Simulation summary

According to DFT-r2SCAN, an O atom (bonded to 2 In, 1 Ga and 1 Zn; 2.90 Å from the defect) at an O vacancy holding two H (charge 0; as two H on metals; the missing O was bonded to 2 Ga and 2 Zn; nearest metals Ga at 1.8 Å, Zn at 2.1 Å, Ga at 2.7 Å, Zn at 2.7 Å and Zn at 3.6 Å) in underdense amorphous InGaZnO4 of density 5.24 g/cm³ (remark: such values missed their lab check; a learned potential made the glass; includes a lasting rearrangement of the glass) has a ¹⁷O NMR quadrupolar coupling parameter C_Q of -2.40 MHz and a quadrupolar asymmetry parameter ηQ of 0.69.